Formula  Symmetry  Theory  Second-order elastic constant C11 [GPa]  Second-order elastic constant C12 [GPa]  Second-order elastic constant C44 [GPa]
TaRb3Te4  I-43m, No. 217  PBEsol  26.89  4.76  -2.93